Relaxed structures from a DFT study of K on Ga's site in GaAl7N8 (Cm)

They can include metastable forms and reference structures, such as a clean host or a free molecule. Learned potentials proposed many of the starting structures, and made any amorphous part.

A periodic cell (Al28Ga3KN32, charge -1, net moment 1 μB), relaxed in HSE06 with forces of up to 0.20 eV/Å left:
64
Lattice="-5.0094 -6.2314 -5.3961 5.0094 -6.2314 5.3961 -5.0098 -6.2314 5.3975" pbc="T T T"
Al -4.979 -7.855 -2.692
Al -7.513 -9.356 -1.82
N -4.369 -9.4 -1.8
Al -2.482 -9.372 -1.812
N -4.417 -6.242 -1.818
Al -2.513 -6.247 -1.803
Al -2.462 -3.098 -1.791
Ga -5.024 -9.351 -0.017
N -1.894 -9.376 0.003
N -6.953 -9.328 -0.025
Al -4.992 -6.243 -0.005
N -1.959 -6.244 -0.002
N -1.891 -3.112 0.002
K -0.048 -12.312 0.069
Al -7.351 -10.896 0.923
Al -2.603 -10.897 0.91
N -4.39 -7.79 0.86
Al -2.509 -7.804 0.902
N 0.633 -7.792 0.901
Al -2.5 -4.669 0.896
N 0.623 -4.694 0.891
N -4.484 -10.891 0.973
N 0.805 -10.492 1.149
N 0.736 -1.838 1.063
N -6.889 -14.027 2.74
Al -5.016 -14.038 2.718
N -1.89 -14.031 2.691
Al -5.009 -10.903 2.745
N -1.892 -10.913 2.683
Al -4.974 -7.778 2.659
N -1.873 -7.835 2.673
Al -0.002 -7.794 2.673
Al 0.002 -4.668 2.664
N -1.874 -4.644 2.673
N -6.889 -10.914 2.752
Al -0.003 -10.869 2.805
N -4.252 -6.238 3.246
N 0.53 -6.235 3.517
N -4.411 -15.606 3.598
N -4.368 -12.477 3.554
Al -2.47 -12.48 3.585
N -4.412 -9.345 3.6
Al -2.517 -9.347 3.584
N 0.65 -9.305 3.58
Al -2.457 -6.238 3.553
Al 2.431 -6.236 3.56
Al -5.015 -15.494 5.369
Ga -5.02 -12.462 5.379
N -1.888 -12.468 5.385
Al -4.978 -9.357 5.423
N -1.94 -9.374 5.364
Ga -0.021 -9.346 5.388
N -1.89 -6.237 5.394
Al 0.169 -6.244 5.389
N 2.554 -6.237 5.384
N 0.623 -10.92 6.241
Al -2.482 -14.013 6.292
Al -2.5 -10.913 6.285
Al -2.479 -7.817 6.313
Al 2.447 -7.815 6.304
N 0.555 -7.821 6.36
Al 0.033 -10.937 8.028
N -1.887 -14.014 8.084
N -1.888 -10.923 8.079

A periodic cell (Al28Ga3KN32), relaxed in HSE06:
64
Lattice="-5.0094 -6.2314 -5.3961 5.0094 -6.2314 5.3961 -5.0098 -6.2314 5.3975" pbc="T T T"
K -4.961 -6.23 -5.251
Al -5.027 -7.838 -2.598
N -4.364 -9.39 -1.821
Al -2.472 -9.369 -1.805
N -4.419 -6.23 -1.831
Al -2.507 -6.23 -1.802
Al -2.472 -3.091 -1.805
N -6.927 -12.462 0.003
N -1.899 -9.362 0.001
N -6.945 -9.322 -0.029
Ga -5.016 -9.345 -0.014
Al -4.99 -6.23 0.001
N -1.959 -6.23 -0.002
N -1.898 -3.098 0.001
Al -7.366 -10.873 0.924
Al -2.581 -10.901 0.899
N -4.392 -7.78 0.858
Al -2.51 -7.795 0.901
N 0.627 -7.787 0.898
Al -2.51 -4.666 0.901
N 0.627 -4.674 0.899
N -4.473 -10.896 0.951
N 0.778 -10.521 1.126
N 0.778 -1.94 1.126
N -6.884 -14.019 2.742
Al -5.003 -14.025 2.725
N -1.9 -14.022 2.687
N -6.884 -10.905 2.742
Al -5.003 -10.899 2.725
N -1.9 -10.901 2.687
Al -4.988 -7.76 2.652
N -1.876 -7.82 2.675
Al -0.001 -7.787 2.672
Al -0.001 -4.674 2.672
N -1.876 -4.64 2.675
Al -0.017 -10.854 2.798
N -4.276 -6.23 3.282
Al -2.475 -6.23 3.54
N 0.538 -6.23 3.533
N -4.416 -15.593 3.594
Al -2.515 -15.588 3.579
N -4.372 -12.462 3.557
Al -2.481 -12.462 3.588
N -4.416 -9.33 3.594
Al -2.515 -9.335 3.58
N 0.646 -9.302 3.575
Al 2.451 -6.23 3.572
Al -5.023 -15.495 5.366
Ga -5.023 -12.462 5.38
N -1.884 -12.462 5.381
Al -5.023 -9.428 5.366
N -1.936 -9.37 5.367
Ga -0.006 -9.348 5.382
Al 0.114 -6.23 5.381
N 2.663 -6.23 5.385
Al -2.489 -14.007 6.287
Al -2.489 -10.916 6.287
N 0.617 -10.912 6.254
Al -2.357 -7.819 6.32
N 0.536 -7.796 6.347
Al 2.429 -7.791 6.295
Al 0.021 -10.932 8.048
N -1.894 -14.01 8.076
N -1.894 -10.913 8.076

A periodic cell (Al28Ga3KN32, charge +2), relaxed in HSE06:
64
Lattice="-5.0094 -6.2314 -5.3961 5.0094 -6.2314 5.3961 -5.0098 -6.2314 5.3975" pbc="T T T"
Al -5.026 -7.819 -2.597
Al -7.513 -9.355 -1.8
N -4.362 -9.373 -1.821
Al -2.476 -9.352 -1.797
N -4.411 -6.23 -1.819
Al -2.5 -6.23 -1.8
Al -2.476 -3.109 -1.797
Al -5.02 -12.462 0.003
N -1.893 -9.363 0.004
N -6.937 -9.328 -0.013
Ga -5.011 -9.349 -0.018
Al -4.988 -6.23 -0.005
N -1.947 -6.23 -0.002
N -1.893 -3.098 0.004
Al -7.4 -10.864 0.938
N -4.456 -10.929 0.936
Al -2.58 -10.833 0.949
N -4.375 -7.774 0.875
Al -2.487 -7.788 0.896
N 0.637 -7.788 0.916
Al -2.487 -4.673 0.895
N 0.637 -4.673 0.916
N 0.745 -10.56 1.107
N 0.744 -1.9 1.107
Al -5.022 -7.857 2.613
N -6.878 -14.019 2.735
Al -4.999 -14.007 2.732
N -1.9 -14.022 2.697
N -6.878 -10.904 2.736
Al -4.999 -10.917 2.732
N -1.9 -10.901 2.697
N -1.869 -7.819 2.68
Al 0.01 -7.804 2.68
Al 0.01 -4.656 2.681
N -1.87 -4.642 2.68
Al -0.017 -10.873 2.799
N -4.246 -6.23 3.17
Al -2.369 -6.23 3.535
Al 2.414 -6.23 3.505
N -4.41 -15.591 3.6
N -4.367 -12.462 3.57
Al -2.482 -12.462 3.603
N -4.41 -9.332 3.6
Al -2.503 -9.336 3.596
N 0.648 -9.319 3.575
N 0.53 -6.23 3.585
Al -5.019 -15.485 5.376
Ga -5.014 -12.462 5.39
N -1.876 -12.462 5.392
Al -5.019 -9.439 5.376
N -1.927 -9.364 5.383
Ga -0.001 -9.343 5.378
K -4.998 -6.23 5.371
N -1.978 -6.23 5.397
N 2.665 -6.23 5.392
Al -2.486 -14.006 6.282
Al -2.486 -10.917 6.282
N 0.634 -10.918 6.271
Al 2.43 -7.859 6.345
Al -2.391 -7.828 6.334
N 0.554 -7.763 6.332
Al -0.012 -10.835 8.009
N -1.893 -14.008 8.095
N -1.894 -10.915 8.095

A periodic cell (Al28Ga3KN32, charge +1, net moment 1 μB), relaxed in HSE06:
64
Lattice="-5.0094 -6.2314 -5.3961 5.0094 -6.2314 5.3961 -5.0098 -6.2314 5.3975" pbc="T T T"
Al -5.036 -7.82 -2.601
N -4.369 -9.374 -1.82
Al -2.481 -9.358 -1.794
N -4.42 -6.23 -1.817
Al -2.509 -6.23 -1.798
Al -2.481 -3.103 -1.794
N -6.942 -12.462 0.002
Al -4.898 -12.462 0.003
N -1.904 -9.361 0.006
N -6.945 -9.322 -0.018
Ga -5.016 -9.348 -0.014
Al -0.022 -9.266 -0.018
Al -5 -6.23 -0.004
N -1.958 -6.23 0.002
Ga -0.015 -6.23 -0.01
Al -0.022 -3.195 -0.019
N -1.904 -3.099 0.006
Al -7.373 -10.87 0.935
Al -2.572 -10.906 0.907
N -4.386 -7.767 0.875
Al -2.498 -7.797 0.897
N 0.625 -7.792 0.905
Al -2.498 -4.664 0.897
N 0.625 -4.669 0.905
N -4.47 -10.894 0.958
N 0.761 -10.555 1.115
N 0.76 -1.904 1.114
Al -5.031 -7.848 2.618
N -6.883 -14.019 2.745
Al -5.002 -14.017 2.733
N -1.907 -14.023 2.696
N -6.883 -10.904 2.745
Al -5.002 -10.907 2.733
N -1.907 -10.9 2.696
N -1.873 -7.824 2.677
Al 0.009 -7.8 2.675
Al 0.008 -4.66 2.675
N -1.873 -4.637 2.677
Al -0.026 -10.872 2.794
N -4.229 -6.231 3.164
Al -2.341 -6.23 3.542
N 0.515 -6.231 3.545
N -4.417 -15.601 3.607
Al -2.51 -15.582 3.588
N -4.374 -12.462 3.568
Al -2.484 -12.462 3.594
N -4.417 -9.323 3.607
Al -2.51 -9.341 3.588
N 0.64 -9.318 3.576
Al 2.424 -6.23 3.584
N -1.888 -12.462 5.39
N -1.936 -9.37 5.378
Ga -0.007 -9.344 5.383
K -4.917 -6.23 5.372
N 2.692 -6.23 5.388
Al -2.497 -14.005 6.287
Al -2.497 -10.918 6.288
N 0.623 -10.925 6.271
Al -2.364 -7.822 6.331
Al 2.437 -7.786 6.303
N 0.539 -7.798 6.354
Al -0.022 -10.844 8.013
N -1.901 -14.009 8.09
N -1.901 -10.914 8.09

A periodic cell (Al28Ga3KN32, charge -2), relaxed in DD-RSH-CAM:
64
Lattice="-5.0094 -6.2314 -5.3961 5.0094 -6.2314 5.3961 -5.0098 -6.2314 5.3975" pbc="T T T"
Al -4.965 -7.842 -2.681
N -4.363 -9.399 -1.792
Al -2.475 -9.361 -1.794
Al -7.514 -9.347 -1.807
N -4.415 -6.23 -1.808
Al -2.516 -6.23 -1.798
Al -2.475 -3.1 -1.794
N -6.874 -12.462 0.002
Al -4.823 -12.462 0.008
Ga -5.029 -9.355 -0.01
N -1.886 -9.365 0.01
N -6.948 -9.323 -0.023
Al -4.984 -6.23 -0.007
N -1.96 -6.231 0.004
N -1.886 -3.096 0.01
Al -7.477 -10.888 0.924
Al -2.587 -10.887 0.919
N -4.388 -7.786 0.851
Al -2.504 -7.799 0.901
N 0.625 -7.77 0.894
Al -2.504 -4.662 0.901
N 0.625 -4.691 0.894
N -4.468 -10.874 0.987
N 0.764 -10.595 1.095
N 0.764 -1.865 1.095
Al -4.963 -7.768 2.641
Al -5.014 -14.03 2.743
N -1.885 -14.022 2.693
Al -5.014 -10.893 2.742
N -1.885 -10.902 2.693
Al 0.045 -10.85 2.715
N -1.866 -7.833 2.674
Al 0.006 -7.804 2.665
Al 0.006 -4.656 2.665
N -1.866 -4.627 2.673
N -6.885 -14.015 2.754
N -6.884 -10.908 2.754
N -4.215 -6.23 3.197
N 0.518 -6.23 3.508
N -4.408 -15.595 3.605
N -4.361 -12.462 3.557
Al -2.46 -12.462 3.586
N -4.408 -9.329 3.606
Al -2.505 -9.345 3.588
N 0.646 -9.293 3.604
Al -2.438 -6.23 3.559
Al 2.408 -6.23 3.558
Al -4.964 -15.565 5.436
Ga -5.016 -12.462 5.382
N -1.884 -12.462 5.393
Al -4.964 -9.358 5.436
N -1.939 -9.369 5.372
Ga -0.02 -9.337 5.387
N 2.497 -6.23 5.384
K 4.898 -6.23 5.367
N 0.622 -10.906 6.247
Al -2.499 -14.019 6.29
Al -2.499 -10.904 6.29
Al -2.468 -7.805 6.32
Al 2.423 -7.805 6.315
N 0.542 -7.819 6.383
Al 0.047 -10.925 8.038
N -1.885 -14.006 8.088
N -1.885 -10.918 8.088

A periodic cell (Al28Ga3KN32, charge -1, net moment 1 μB), relaxed in DD-RSH-CAM:
64
Lattice="-5.0094 -6.2314 -5.3961 5.0094 -6.2314 5.3961 -5.0098 -6.2314 5.3975" pbc="T T T"
Al -4.978 -7.856 -2.694
Al -7.514 -9.358 -1.816
N -4.37 -9.401 -1.803
Al -2.485 -9.371 -1.813
N -4.418 -6.24 -1.819
Al -2.512 -6.244 -1.802
Al -2.463 -3.102 -1.79
N -1.893 -9.376 0.003
N -6.948 -9.328 -0.023
Ga -5.018 -9.349 -0.018
Al -4.988 -6.243 -0.003
N -1.958 -6.244 -0.002
N -1.892 -3.111 0.005
K -0.043 -12.315 0.064
Al -7.35 -10.894 0.922
Al -2.606 -10.9 0.909
N -4.391 -7.789 0.862
Al -2.512 -7.801 0.903
N 0.63 -7.793 0.9
Al -2.503 -4.672 0.895
N 0.621 -4.692 0.893
N -4.485 -10.891 0.974
N 0.799 -10.505 1.143
N 0.734 -1.836 1.065
N -6.889 -14.025 2.74
Al -5.017 -14.035 2.717
N -1.891 -14.035 2.692
N -6.883 -10.914 2.748
Al -5.005 -10.903 2.746
N -1.89 -10.913 2.683
Al -4.974 -7.774 2.66
N -1.873 -7.834 2.674
Al -0.002 -7.798 2.671
Al 0.002 -4.669 2.664
N -1.875 -4.644 2.673
Al -0.002 -10.867 2.806
N -4.252 -6.237 3.247
N 0.529 -6.238 3.515
N -4.414 -15.605 3.598
N -4.367 -12.478 3.554
Al -2.471 -12.481 3.584
N -4.411 -9.342 3.6
Al -2.517 -9.346 3.586
N 0.65 -9.307 3.579
Al -2.46 -6.237 3.552
Al 2.429 -6.237 3.56
Al -5.014 -15.493 5.371
Ga -5.017 -12.461 5.38
N -1.886 -12.467 5.385
Al -4.975 -9.356 5.426
N -1.939 -9.373 5.364
Ga -0.018 -9.344 5.388
N -1.888 -6.236 5.396
Al 0.177 -6.244 5.39
N 2.561 -6.235 5.381
N 0.62 -10.919 6.244
Al -2.486 -14.015 6.29
Al -2.503 -10.911 6.283
Al -2.485 -7.819 6.312
Al 2.444 -7.809 6.303
N 0.554 -7.82 6.362
Al 0.033 -10.941 8.03
N -1.889 -14.017 8.083
N -1.89 -10.922 8.077

A periodic cell (Al28Ga3KN32), relaxed in DD-RSH-CAM:
64
Lattice="-5.0094 -6.2314 -5.3961 5.0094 -6.2314 5.3961 -5.0098 -6.2314 5.3975" pbc="T T T"
K -4.96 -6.23 -5.251
Al -5.027 -7.838 -2.596
N -4.364 -9.388 -1.824
Al -2.473 -9.369 -1.806
N -4.419 -6.23 -1.83
Al -2.506 -6.23 -1.802
Al -2.473 -3.091 -1.806
N -6.928 -12.462 0.003
N -1.899 -9.363 0
N -6.946 -9.323 -0.028
Ga -5.013 -9.345 -0.014
Al -4.99 -6.23 0.002
N -1.959 -6.23 -0.003
N -1.899 -3.098 0
Al -7.364 -10.873 0.923
Al -2.582 -10.903 0.899
N -4.392 -7.778 0.859
Al -2.511 -7.794 0.9
N 0.626 -7.79 0.9
Al -2.511 -4.667 0.9
N 0.626 -4.67 0.9
N -4.472 -10.898 0.952
N 0.777 -10.524 1.125
N 0.777 -1.937 1.125
N -6.883 -14.019 2.74
Al -5.002 -14.024 2.723
N -1.899 -14.022 2.688
N -6.883 -10.905 2.74
Al -5.002 -10.899 2.723
N -1.899 -10.901 2.688
Al -4.987 -7.759 2.651
N -1.877 -7.82 2.675
Al -0.001 -7.787 2.673
Al -0.001 -4.674 2.673
N -1.877 -4.641 2.675
Al -0.017 -10.854 2.8
N -4.276 -6.23 3.279
Al -2.478 -6.23 3.538
N 0.537 -6.23 3.532
N -4.416 -15.592 3.595
Al -2.515 -15.588 3.581
N -4.372 -12.462 3.556
Al -2.482 -12.462 3.588
N -4.416 -9.331 3.595
Al -2.515 -9.335 3.581
N 0.645 -9.304 3.572
Al 2.449 -6.23 3.575
Al -5.024 -15.493 5.366
Ga -5.019 -12.462 5.382
N -1.886 -12.462 5.383
Al -5.024 -9.431 5.366
N -1.936 -9.369 5.368
Ga -0.004 -9.348 5.383
Al 0.117 -6.23 5.381
N 2.66 -6.23 5.386
Al -2.491 -14.008 6.287
Al -2.49 -10.915 6.287
N 0.617 -10.914 6.255
Al -2.354 -7.819 6.319
N 0.538 -7.794 6.348
Al 2.428 -7.788 6.295
Al 0.022 -10.933 8.047
N -1.895 -14.01 8.077
N -1.895 -10.913 8.077

A periodic cell (Al28Ga3KN32, charge +2, net moment 2 μB), relaxed in DD-RSH-CAM:
64
Lattice="-5.0094 -6.2314 -5.3961 5.0094 -6.2314 5.3961 -5.0098 -6.2314 5.3975" pbc="T T T"
Al -5.025 -7.821 -2.595
Al -7.514 -9.357 -1.799
N -4.362 -9.372 -1.823
Al -2.478 -9.352 -1.798
N -4.412 -6.23 -1.819
Al -2.5 -6.23 -1.799
Al -2.478 -3.109 -1.797
N -6.985 -12.462 0.002
Al -5.02 -12.462 0.004
N -1.894 -9.361 0.005
N -6.938 -9.328 -0.013
Ga -5.008 -9.349 -0.019
Al -4.988 -6.23 -0.004
N -1.947 -6.23 -0.002
N -1.894 -3.099 0.005
Al -7.397 -10.863 0.937
N -4.452 -10.931 0.936
N -4.376 -7.772 0.878
Al -2.489 -7.786 0.896
N 0.635 -7.791 0.917
Al -2.489 -4.675 0.895
N 0.635 -4.67 0.918
Al -2.581 -10.83 0.951
N 0.744 -10.563 1.105
N 0.744 -1.897 1.105
Al -5.022 -7.858 2.612
N -6.879 -14.02 2.734
Al -5 -14.005 2.729
N -1.899 -14.023 2.697
N -6.879 -10.903 2.734
Al -5 -10.919 2.729
N -1.899 -10.9 2.698
N -1.87 -7.817 2.68
Al 0.01 -7.804 2.681
Al 0.009 -4.656 2.681
N -1.87 -4.643 2.68
Al -0.016 -10.871 2.801
N -4.247 -6.23 3.175
Al -2.365 -6.23 3.535
Al 2.412 -6.231 3.501
N -4.411 -15.59 3.599
N -4.367 -12.462 3.568
Al -2.483 -12.462 3.601
N -4.411 -9.333 3.6
Al -2.504 -9.335 3.597
N 0.647 -9.319 3.573
N 0.532 -6.23 3.586
Al -5.019 -15.482 5.375
Ga -5.01 -12.462 5.392
N -1.878 -12.462 5.391
Al -5.019 -9.442 5.375
N -1.928 -9.364 5.383
Ga 0.002 -9.343 5.377
K -4.993 -6.23 5.373
N 2.674 -6.23 5.392
Al -2.489 -14.007 6.28
Al -2.489 -10.916 6.28
N 0.633 -10.92 6.274
Al 2.428 -7.861 6.347
Al -2.388 -7.829 6.333
N 0.557 -7.761 6.332
Al -0.013 -10.834 8.008
N -1.894 -14.009 8.094
N -1.894 -10.915 8.094

A periodic cell (Al28Ga3KN32, charge +1, net moment 1 μB), relaxed in DD-RSH-CAM with forces of up to 0.12 eV/Å left:
64
Lattice="-5.0094 -6.2314 -5.3961 5.0094 -6.2314 5.3961 -5.0098 -6.2314 5.3975" pbc="T T T"
Al -5.036 -7.821 -2.599
N -4.37 -9.373 -1.823
Al -2.482 -9.357 -1.795
N -4.421 -6.23 -1.815
Al -2.509 -6.23 -1.799
Al -2.482 -3.103 -1.795
N -6.943 -12.462 0.002
Al -4.895 -12.462 0.003
N -1.905 -9.36 0.005
N -6.945 -9.323 -0.018
Ga -5.013 -9.347 -0.014
Al -0.023 -9.263 -0.019
Al -5.001 -6.23 -0.001
N -1.96 -6.23 0.001
Ga -0.011 -6.23 -0.009
Al -0.024 -3.198 -0.02
N -1.905 -3.1 0.005
Al -7.37 -10.869 0.934
Al -2.573 -10.908 0.907
N -4.387 -7.766 0.878
Al -2.5 -7.795 0.897
N 0.625 -7.795 0.906
Al -2.5 -4.665 0.897
N 0.624 -4.665 0.906
N -4.468 -10.896 0.958
N 0.76 -10.557 1.114
N 0.76 -1.903 1.113
Al -5.032 -7.849 2.617
N -6.883 -14.019 2.743
Al -5.002 -14.015 2.731
N -1.907 -14.024 2.697
N -6.883 -10.905 2.743
Al -5.003 -10.909 2.731
N -1.906 -10.9 2.697
N -1.872 -7.822 2.677
Al 0.009 -7.801 2.674
Al 0.009 -4.66 2.674
N -1.872 -4.639 2.677
Al -0.026 -10.871 2.797
N -4.23 -6.23 3.167
Al -2.339 -6.23 3.543
N 0.516 -6.23 3.543
N -4.418 -15.6 3.607
Al -2.51 -15.583 3.589
N -4.373 -12.462 3.566
Al -2.485 -12.462 3.594
N -4.418 -9.324 3.607
Al -2.51 -9.341 3.589
N 0.64 -9.319 3.573
Al 2.424 -6.23 3.586
N -1.89 -12.462 5.391
N -1.936 -9.369 5.379
Ga -0.003 -9.345 5.383
K -4.914 -6.23 5.374
N 2.69 -6.23 5.388
Al -2.498 -14.006 6.287
Al -2.499 -10.917 6.287
N 0.622 -10.926 6.274
Al -2.361 -7.822 6.33
Al 2.437 -7.784 6.303
N 0.541 -7.796 6.354
Al -0.023 -10.843 8.013
N -1.902 -14.01 8.09
N -1.901 -10.913 8.089

A periodic cell (Al28Ga3KN32, net moment 2 μB), relaxed in HSE06 with forces of up to 0.12 eV/Å left:
64
Lattice="-5.0094 -6.2314 -5.3961 5.0094 -6.2314 5.3961 -5.0098 -6.2314 5.3975" pbc="T T T"
Al -4.987 -7.839 -2.695
N -4.373 -9.389 -1.798
Al -2.492 -9.36 -1.797
Al -7.508 -9.349 -1.806
N -4.421 -6.243 -1.806
Al -2.516 -6.245 -1.792
Al -2.472 -3.112 -1.775
Al -4.827 -12.474 0.017
Ga -5.02 -9.351 -0.017
N -1.896 -9.372 0.012
N -6.947 -9.325 -0.009
Al -4.995 -6.244 -0.007
N -1.956 -6.244 0.01
Ga -0.011 -6.228 -0.01
N -1.893 -3.113 0.014
Al 0.025 -3.119 0.04
Al -7.362 -10.891 0.935
Al -2.597 -10.898 0.921
N -4.386 -7.777 0.883
Al -2.5 -7.804 0.905
N 0.63 -7.794 0.907
Al -2.492 -4.668 0.897
N 0.619 -4.687 0.899
N -4.484 -10.883 0.983
N 0.71 -1.789 1.046
N 0.778 -10.541 1.13
Al -5.017 -7.861 2.631
N -6.893 -14.026 2.743
Al -5.018 -14.026 2.729
N -1.896 -14.031 2.702
N -1.896 -10.914 2.694
N -1.871 -7.837 2.682
Al 0.007 -7.81 2.673
Al 0.009 -4.656 2.667
N -1.873 -4.642 2.681
N -6.888 -10.915 2.756
Al -5.009 -10.913 2.759
Al -0.009 -10.884 2.801
N -4.216 -6.238 3.157
N 0.506 -6.237 3.531
N -4.414 -15.613 3.61
N -4.369 -12.478 3.569
Al -2.476 -12.48 3.594
Al -2.512 -9.355 3.596
N -4.412 -9.339 3.613
N 0.646 -9.319 3.583
Al -2.329 -6.237 3.56
Al 2.405 -6.237 3.571
K -5.028 -18.552 5.311
Al -5.021 -15.498 5.384
N -1.886 -12.466 5.395
N -1.94 -9.373 5.38
Ga -0.021 -9.342 5.388
N -1.902 -6.235 5.4
N 2.585 -6.233 5.389
Al -2.493 -14.01 6.293
Al -2.509 -10.915 6.287
N 0.625 -10.931 6.261
Al -2.494 -7.818 6.325
Al 2.454 -7.81 6.314
N 0.557 -7.827 6.37
Al -0.011 -10.853 8
N -1.895 -14.015 8.099
N -1.895 -10.924 8.094

A periodic cell (Al28Ga3KN32, net moment 2 μB), relaxed in DD-RSH-CAM with forces of up to 0.13 eV/Å left:
64
Lattice="-5.0094 -6.2314 -5.3961 5.0094 -6.2314 5.3961 -5.0098 -6.2314 5.3975" pbc="T T T"
Al -4.984 -7.842 -2.696
N -4.372 -9.39 -1.8
Al -2.493 -9.36 -1.797
Al -7.507 -9.349 -1.806
N -4.421 -6.243 -1.806
Al -2.515 -6.245 -1.792
Al -2.472 -3.112 -1.775
Al -4.821 -12.474 0.018
N -1.897 -9.37 0.012
N -6.948 -9.325 -0.009
Ga -5.018 -9.349 -0.017
Al -4.995 -6.243 -0.006
N -1.958 -6.243 0.01
Ga -0.008 -6.228 -0.009
N -1.894 -3.113 0.014
Al 0.027 -3.12 0.042
Al -7.36 -10.891 0.934
Al -2.598 -10.899 0.92
N -4.386 -7.775 0.886
Al -2.501 -7.803 0.905
N 0.629 -7.797 0.907
Al -2.493 -4.668 0.898
N 0.62 -4.686 0.901
N -4.483 -10.883 0.984
N 0.71 -1.792 1.047
N 0.777 -10.543 1.128
Al -5.018 -7.861 2.631
N -6.892 -14.026 2.743
Al -5.019 -14.023 2.727
N -1.895 -14.031 2.702
N -1.895 -10.914 2.693
N -1.87 -7.835 2.683
Al 0.007 -7.81 2.672
Al 0.01 -4.656 2.667
N -1.872 -4.643 2.682
N -6.887 -10.914 2.754
Al -5.009 -10.913 2.757
Al -0.009 -10.883 2.803
N -4.217 -6.238 3.162
N 0.506 -6.238 3.53
N -4.414 -15.612 3.609
N -4.369 -12.477 3.567
Al -2.476 -12.48 3.593
Al -2.512 -9.355 3.596
N -4.412 -9.339 3.612
N 0.646 -9.319 3.58
Al -2.327 -6.237 3.562
Al 2.404 -6.237 3.572
K -5.029 -18.554 5.315
Al -5.021 -15.496 5.384
N -1.886 -12.466 5.395
N -1.94 -9.373 5.379
Ga -0.018 -9.343 5.388
N -1.905 -6.235 5.4
N 2.581 -6.233 5.389
Al -2.494 -14.01 6.293
Al -2.51 -10.915 6.286
N 0.624 -10.932 6.264
Al -2.496 -7.821 6.326
Al 2.452 -7.809 6.313
N 0.558 -7.825 6.37
Al -0.012 -10.852 8
N -1.895 -14.015 8.099
N -1.895 -10.924 8.093
